{"formula": "L21 FeCo2Ga", "case": "-0.75% uniaxial deformation along [111]", "xc": "HSE06", "minimum optical phonon frequency ω_min at the Γ point (imaginary modes negative) [1/cm]": 197.6}
{"formula": "Cu2ZnCl4", "sg": "P-42m", "xc": "PBEsol", "minimum optical phonon frequency ω_min at the Γ point (imaginary modes negative) [1/cm]": 49.41, "mean high-frequency relative permittivity": 4.156, "directionally averaged long-wavelength refractive index": 2.039}
{"formula": "L12 NbRh3", "case": "(111) biaxial strain, ε = -1%", "xc": "HSE06", "minimum optical phonon frequency ω_min at the Γ point (imaginary modes negative) [1/cm]": 147.3}
{"formula": "NaCsTe", "sg": "F-43m, #216", "xc": "PBEsol", "minimum optical phonon frequency ω_min at the Γ point (imaginary modes negative) [1/cm]": 77.87, "mean high-frequency relative permittivity": 4.119, "directionally averaged long-wavelength refractive index": 2.030, "extraordinary minus ordinary refractive index": 0.000}
{"formula": "WNbSiGe", "sg": "Pmm2, #25", "xc": "PBEsol", "minimum optical phonon frequency ω_min at the Γ point (imaginary modes negative) [1/cm]": 45.72, "electron-phonon coupling constant λ": 0.525, "electron mean free path λ (300 K) [nm]": 5.401}
{"formula": "Cd2Mg2SSe3", "sg": "P3m1, #156", "xc": "r2SCAN", "minimum optical phonon frequency ω_min at the Γ point (imaginary modes negative) [1/cm]": 31.52, "lattice thermal conductivity (κ_xx + κ_yy + κ_zz)/3 at room temperature [W/(m K)]": 6.699, "basal-plane (⊥ c) lattice thermal conductivity at room temperature [W/(m K)]": 7.821, "κ_L,c(300 K) [W/(m K)]": 4.454, "directionally averaged lattice thermal conductivity at room temperature without isotope scattering [W/(m K)]": 6.919}
{"formula": "As3GaN4", "sg": "P3m1, #156", "xc": "r2SCAN", "minimum optical phonon frequency ω_min at the Γ point (imaginary modes negative) [1/cm]": -196.5}
{"formula": "Y3Te2Se", "sg": "P-3m1, #164", "xc": "PBEsol", "minimum optical phonon frequency ω_min at the Γ point (imaginary modes negative) [1/cm]": 89.03}
{"formula": "ZrMo2SiC4", "sg": "P3m1, #156", "case": "(10-10) biaxial strain, ε = +0.5%", "xc": "PBEsol", "minimum optical phonon frequency ω_min at the Γ point (imaginary modes negative) [1/cm]": 82.71}
{"formula": "In5As2Sb3", "sg": "Imm2, #44", "xc": "r2SCAN", "minimum optical phonon frequency ω_min at the Γ point (imaginary modes negative) [1/cm]": 38.49, "lattice thermal conductivity (κ_xx + κ_yy + κ_zz)/3 at room temperature [W/(m K)]": 11.09, "directionally averaged lattice thermal conductivity at room temperature without isotope scattering [W/(m K)]": 11.12}
{"formula": "Hf4InAl", "sg": "P-6m2, #187", "xc": "PET-OMat-S (machine-learned potential)", "minimum optical phonon frequency ω_min at the Γ point (imaginary modes negative) [1/cm]": 48.28}
{"formula": "zirconium monotelluride", "sg": "P4/nmm, #129", "xc": "rVV10", "minimum optical phonon frequency ω_min at the Γ point (imaginary modes negative) [1/cm]": 64.36}
{"formula": "CV2", "sg": "P-3m1", "case": "+2.4% uniaxial strain along [11-20], other dimensions held", "xc": "GFN1-xTB (tight binding)", "minimum optical phonon frequency ω_min at the Γ point (imaginary modes negative) [1/cm]": 143.7}
{"formula": "NbPt2", "sg": "Immm, #71", "case": "shear strain of +4.5% between the [100] and [001] directions", "xc": "HISS", "minimum optical phonon frequency ω_min at the Γ point (imaginary modes negative) [1/cm]": 109.7}
{"formula": "VCrIr3Mn3", "sg": "P-6m2", "case": "+2% uniaxial strain along [11-20]", "xc": "SevenNet-l3i5 (machine-learned potential)", "minimum optical phonon frequency ω_min at the Γ point (imaginary modes negative) [1/cm]": -40.44}
{"formula": "Li3Sc3Ag3Al2Ga", "sg": "Imm2, #44", "case": "(001) biaxial strain, ε = +1%", "xc": "PET-MAD-S 1.6 (machine-learned potential)", "minimum optical phonon frequency ω_min at the Γ point (imaginary modes negative) [1/cm]": 50.44}